Simulation summary

[HSE03] IrCoNi₂Si₈ (R3̄m), at 6 GPa: density of states within about 0.4 eV of the Fermi level = 0.153 states/eV per atom
[rev-vdW-DF2] Sn₂STe₃ (P3̄m1): density of states within about 0.4 eV of the Fermi level = 0.522 states/eV per atom
[r2SCAN+rVV10] Ta2IrNi8 (C2/m), +1.5% biaxial strain in the (001) plane: density of states within about 0.4 eV of the Fermi level = 0.983 states/eV per atom
[r2SCAN+SOC] SrCa₃Pt₂Pd (R3̄m), R-3m order with 25% unlike pairs: density of states within about 0.4 eV of the Fermi level = 0.315 states/eV per atom